orthorhombic CoSbO<sub>4</sub>(110) (Imma), 8.4 Å film by PBEsol → mean distance to the nearest neighbour 1.891 Å, distance between the film's outermost nuclei 6.606 Å, shortest distance between two atoms 1.812 Å